Simulation summary

Formula; Symmetry; System; Theory; Remark; Result
Hf2Ni2AlSb; I-42d; -; PBEsol+DMFT; -; "max. long-lived d moment (PM state) 0.020 Bohr magnetons; instantaneous d-shell moment (maximum over sites) 1.008 Bohr magnetons"
BiSb₃Se₆; P2₁/m; Br substituting for Se (site 4 of 6), 1 in 24; r2SCAN; doubtful; energy of substitution 0.03 eV